Calculated properties

Compound & Symmetry & Case & Method & Remark & Result \\
\hline
B/Ru(0001) (single adatom) & - & - & PBEsol & not checked against measurements & adsorption energy from the free atom (negative if bound) -6.828 eV \\
Co(CO)_ads → Co_ads + CO_ads on Co/Si-terminated CoSi(100) & - & - & r2SCAN+rVV10//rev-vdW-DF2 & the same calculation in rev-vdW-DF2 missed its lab check; the energy of spin polarization is rev-vdW-DF2's; no saddle, as the path falls straight to the products; the slab's lower magnetic state isn't used & energy of the proposed path's top above the adsorbed reactant 0.37 eV \\
clean W(110) & - & reaction BH3 → BH2* + H* (dissociative adsorption), surface cell area 1.13 nm² & rev-vdW-DF2//r2SCAN+rVV10 & not checked against measurements & adsorption energy before reaction (negative if bound) -3.13 eV; reaction energy (from the separated reactants to the product) -3.11 eV; reaction energy (from the separated reactants to the product, at the best site found) -3.37 eV \\
gaseous TiCl4(CO) & - & name: carbonyltetrachlorotitanium & ωB97M-V//ωB97X-D3(BJ) & - & Cl 3p share of the orbital emptied by vertical ionization 98 %; root-mean-square radius of the orbital emptied by vertical ionization 2.1 Å \\
a-InGaZnO₄ obtained at a quenching rate of 270 K ps⁻¹ & - & O atom (bonded to 2 In and 1 Ga at 1.84 to 2.22 Å), quenched sample no. 6, free of defects & r2SCAN & such values missed their lab check; a learned potential made the glass & quadrupole coupling C_Q of ¹⁷O 6.02 MHz; field-gradient asymmetry η 0.45 \\
model structure 3 for the SiO₂-on-Si(001) system & - & regular Si-Si bond with added H (charge +1; 1.1 Å into the Si from the interface; nearest its centre are Si at 0.8 Å, H at 1.4 Å and Si at 1.8 Å) in a stack & PBEsol on HSE06 geometries & atoms' shifts narrowly missed their lab check; one small model of the interface; the named bond stays whole, and another breaks & initial-state Si 2p binding-energy shift caused by the defect (one atom 5.2 Å from the defect's centre) 0.21 eV \\
V₂AlC & P6₃/mmc, No. 194 & diffusion of interstitial Si & r2SCAN & not checked against measurements & migration barrier (within the (001) plane) 0.38 eV; upper bound on the migration barrier (in all three dimensions) 5.32 eV; solution energy at the highest saddle (against bulk Si) 3.48 eV \\
4H-SiC & - & O at the C position, 4H polytype, off-center O on the hexagonal C site, neutral charge state, defect concentration 1×10²⁰ cm⁻³ & PBEsol (partly with r2SCAN force constants) + T-matrix and Boltzmann transport & the same calculation in r2SCAN missed its lab check; from a small supercell, whose images affect the defect strongly & mean phonon-defect scattering rate from the mass change alone (2 THz) 0.0016 ns⁻¹; mean phonon-defect scattering rate from the mass change alone (3 THz) 0.0085 ns⁻¹; mean phonon-defect scattering rate from the mass change alone (4 THz) 0.028 ns⁻¹; mean phonon-defect scattering rate from the mass change alone (6 THz) 0.16 ns⁻¹; mean phonon-defect scattering rate from the mass change alone (8 THz) 0.93 ns⁻¹; mean phonon-defect scattering rate from the mass change alone (12 THz) 0.74 ns⁻¹ \\
reaction TiCpNCl2* → TiCpCl2* + N* on N/Ti-terminated TiN(100) & - & - & optB88-vdW//rev-vdW-DF2 & this method puts whole depositions too far uphill & reaction energy (each species adsorbed separately) 1.63 eV \\
monoclinic Ga₂O₃ & - & Fe at the Ga position, charge 0, spin 5/2, on the Ga site with 6 O at a mean 2.00 Å, about Cs symmetry, nucleus: O with 2 Ga at 1.83 Å and 1 Fe at 1.96 Å, 1.96 Å from the atom with the most spin & HSE06 & - & isotropic ¹⁷O hyperfine coupling a -15.8 MHz; axial ¹⁷O hyperfine coupling b (A∥ = a + 2b) -1.95 MHz; quadrupole coupling eQVzz/h of ¹⁷O 5.88 MHz; field-gradient asymmetry η 0.18; net spin on the atom (in its Voronoi cell) 0.109 electrons; net s spin on the atom (in its PAW sphere) 0.009 electrons \\
bixbyite In2O3 & Ia-3 & N on O's site next to a vacancy of In, charge +2, C1 symmetry, local vibrational mode: the 2nd highest of 3 found about its light atoms, an asymmetric O-N-O stretch & r2SCAN & its lab check passed, but had no case like this; the defect has a further local mode, which wasn't calculated & harmonic wavenumber 1200 cm-1; harmonic wavenumber (¹⁵N in place of ¹⁴N at the defect's N) 1174 cm-1; harmonic wavenumber (¹⁸O in place of ¹⁶O at an O 1.27 Å from the defect's N) 1181 cm-1 \\
cubic Y2O3 & Ia-3 & S on O's site, with the pure elements as reservoirs & r2SCAN with HSE06 band edges & not checked against measurements & formation energy with Fermi level in mid gap 3.92 eV; most stable charge with Fermi level in mid gap 0.00 e \\
amorphous Al₂O₃ with 7.2 OH/nm² & - & reaction C6H4N3* + H2 → benzotriazole + H* at a full inhibitor layer of benzotriazole (bound by benzotriazole + OH* → C6H4N3* + H2O; 3.6 per nm²), 1.11 nm² surface unit cell & r2SCAN+rVV10 & one patch of a glass that a learned potential made; other bonds change too; the slab has a lower form & length of the new H-Al bond in the product 1.72 Å \\
Si & - & complex of a substitutional C atom and an O interstitial, charge 0, atom: Si with 1 O at 1.61 Å, 1 C at 1.95 Å and 2 Si at 2.39 Å, 1.6 Å from the defect & r2SCAN ΔSCF & such values missed their lab check; one k-point can split like atoms by about 0.3 eV; the frozen core may make Si's shifts 10 to 20% too large & core-level Si 2p binding-energy shift (relative to the perfect crystal) 1.21 eV; initial-state part of the Si 2p shift (relative to the perfect crystal) 0.83 eV; final-state (screening) part of the Si 2p shift (relative to the perfect crystal) 0.38 eV \\
monoclinic ZrO₂ & - & C at the O position, C1-symmetric defect at the 3-fold O site, q = +3 & RPBE at r2SCAN's lattice & - & mean distance from C to 2 O neighbours (for the defect's C) 1.396 Å \\
ZnO & - & complex of In at the Zn position and Mg at the Zn position, charge +1, atom: In with 4 O at 2.06 to 2.07 Å, part of the defect & HSE06 ΔSCF on r2SCAN geometries & such values missed their lab check, which had only other elements & core-level In 3d binding-energy shift (relative to In on Zn's site at charge +1) 0.00 eV \\
gas-phase ion-pair formation e⁻ + RhCp(PMe3) → Rh(PMe3)⁺ + Cp⁻ + e⁻ & - & - & B2GP-PLYP-D3(BJ)//ωB97X-D3(BJ) & not checked against measurements; a ground state's spin is unsure & thermochemical threshold energy at 0 K 7.39 eV \\
monoclinic HfO₂ & - & La at the Hf position, net magnetization 2 μB (q = +1), 1 μB (q = 0) & HSE06 + one-dimensional multiphonon theory & the same atoms are lower as another defect; the host also self-traps holes; from an extrapolated curve; near or past the s-wave limit, so it only shows fast capture; such values missed their lab check badly, and real capture can be far faster & direct multiphonon capture cross-section at 300 K (hole capture at charge 0) 6.6e-16 cm²; direct multiphonon capture cross-section at 150 K (hole capture at charge 0) 1.1e-16 cm²; direct multiphonon capture cross-section at 450 K (hole capture at charge 0) 1.7e-15 cm²; direct multiphonon capture coefficient at 300 K (hole capture at charge 0) 4.4e-09 cm³/s; activation energy of the capture cross-section near 300 K (hole capture at charge 0) 0.07 eV \\
C & Fd-3m & Ge on C's site next to a vacancy of C, in its lowest form at each charge & r2SCAN & - & lowest principal value of the elastic dipole (positive if it expands the crystal) (charge 0) -13.9 eV; middle principal value of the elastic dipole (positive if it expands the crystal) (charge 0) 29.3 eV; highest principal value of the elastic dipole (positive if it expands the crystal) (charge 0) 29.3 eV \\
the bcc Mo(110) / CsCl-type NiAl(110) junction & - & listed from the bottom up, matched at 15:9 surface cells, strained by up to 1.3%, each crystal's close-packed rows turned from the last one's by 23° & r2SCAN & this method missed its lab check; an idealized interface & work of adhesion (between the lower Mo and the upper NiAl) 3.56 J/m² \\
gaseous AlH & - & name: aluminium monohydride & ωB97M-V without VV10//ωB97X-D3(BJ) & not checked against measurements & mean static electronic polarizability 6.85 Å³ \\
clean Cu(111) & - & reaction HfCl4 → HfCl3* + Cl* at a full inhibitor layer of acetylacetone (enol) (bound by Hacac → C5H7O2* + ½ H2; 2.7 per nm²), less one molecule per cell,, 1.48 nm² surface unit cell, gas-phase pressure of 10 Pa & transition-state theory on r2SCAN+rVV10 & not checked against measurements; its electronic state is in doubt; the product can fall back, so it assumes a further step that takes 1 s; with estimated vibrations & log10 of the net rate per site in s⁻¹, ignoring competing reactions (150 °C) -9.5; log10 of the net rate per site in s⁻¹, ignoring competing reactions (250 °C) -7.5; log10 of the net rate per site in s⁻¹, ignoring competing reactions (350 °C) -6.2 \\
tetragonal PbTiO₃ & P4mm, No. 99 & Ru interstitial & r2SCAN with HSE06 band edges & a lower state may be missing & zero phonon line (hole capture at charge 0) 1.57 eV; relaxation energy (hole capture at charge 0) 0.43 eV; mean phonon energy (hole capture at charge 0) 49 meV; lower bound on the Huang Rhys factor (hole capture at charge 0) 8.7; classical barrier to nonradiative capture (hole capture at charge 0) 0.76 eV; emission width at 300 K (hole capture at charge 0) 0.40 eV \\
gas-phase dissociative electron attachment e⁻ + Mo(CO)2(CNMe) → Mo(CO)(CNMe)⁻ + CO & - & CNMe: methyl isocyanide & PBE0-D3(BJ)//ωB97X-D3(BJ) & not checked against measurements & thermochemical threshold energy at 0 K 1.58 eV \\
CoSi₂ & Fm3̄m, No. 225 & fluorite-type structure, in uniaxial strain normal to (100), lateral lattice held & r2SCAN & run without spin, though a magnetic state lies lower at the highest stress; past the first instability in r2SCAN & volume change (at 45% tensile strain) 45.0 %; volume change (at 48% tensile strain) 48.0 %; volume change (at 51% tensile strain) 51.0 %; volume change (at 54% tensile strain) 54.0 %; volume change (at 57% tensile strain) 57.0 %; volume change (at 60% tensile strain) 60.0 % \\
PtAl & P2₁3, No. 198 & free-standing 0.34 nm thick (110) film, 6 atomic planes thick, aluminum outermost on each side, initially 0.65 Å from the aluminum–platinum plane beneath & RPBE on rescaled r2SCAN geometries & this method missed its lab check on elements' work functions & work function 4.36 eV \\
the gas-phase dissociative electron attachment e⁻ + MoO2I → MoO2⁻ + I & - & - & B2GP-PLYP-D3(BJ)//ωB97X-D3(BJ) & not checked against measurements & thermochemical threshold energy at 0 K 1.52 eV \\
RhAl & Pm3̄m, No. 221 & Si at the Rh position & r2SCAN & - & relaxation volume (216-site supercell) 3.3 Å³; distance from the defect atom to the nearest Al atom 2.62 Å; Bader charge of the Si defect atom -1.27 e \\
CH₃OH on Si-terminated RhSi(011) (MnP prototype, axes b < a < c) & - & - & optB88-vdW//rev-vdW-DF2 & the same calculation in rev-vdW-DF2 missed its lab check on binding energies & harmonic free energy of adsorption at 10 Pa (200 °C) 0.29 eV; harmonic free energy of adsorption at 10 Pa (300 °C) 0.53 eV; harmonic free energy of adsorption at 10 Pa (400 °C) 0.76 eV \\
isolated system of one neutral scandium atom and one neutral lead atom & - & head-on impact, CM-frame energies, lowest electronic state obtained & scalar-relativistic MP2 & not checked against measurements; lacks spin-orbit coupling, which matters here & distance of closest approach (at 1 eV) 2.153 Å; distance of closest approach (at 3 eV) 1.961 Å; distance of closest approach (at 10 eV) 1.734 Å; distance of closest approach (at 30 eV) 1.477 Å; distance of closest approach (at 100 eV) 1.166 Å \\
amorphous oxide of In and Zn in the atomic ratio 5:1 & - & In atom (neighbours O at 2.09, 2.11, 2.13, 2.13 and 2.16 Å; nearest metal In at 3.28 Å; 4.83 Å from the defect) at an O vacancy (charge +1; the missing O was bonded to 1 In and 2 Zn; nearest metals In at 1.7 Å, Zn at 2.1 Å, Zn at 2.7 Å, In at 3.6 Å and In at 3.6 Å) & LAK on r2SCAN geometries & not checked against measurements; a learned potential made the glass; the isotropic part lacks core polarization; this form is never the stable one in HSE06 & isotropic ¹¹⁵In hyperfine coupling 93.0 MHz; principal ¹¹⁵In hyperfine value (smallest in size) 88.0 MHz; principal ¹¹⁵In hyperfine value (middle in size) 88.0 MHz; principal ¹¹⁵In hyperfine value (largest in size) 102 MHz \\
amorphous In-Ga-Zn oxide (In:Ga:Zn = 3:1:2) & - & O vacancy holding one H (charge 0; with one electron trapped on metals) & LAK on r2SCAN geometries & not checked against measurements; a learned potential made the glass; such forms are almost never the stable ones; most sites may ionize in a larger cell & standard deviation of the whole ESR pattern from In, Ga and H hyperfine splittings (mean over 4 sites) 454.5 mT; standard deviation of the whole ESR pattern from In, Ga and H hyperfine splittings (lowest of 4 sites) 65.9 mT; standard deviation of the whole ESR pattern from In, Ga and H hyperfine splittings (highest of 4 sites) 768.5 mT; scatter (1σ) of the standard deviation of the whole ESR pattern from In, Ga and H hyperfine splittings (over 4 sites) 324.2 mT \\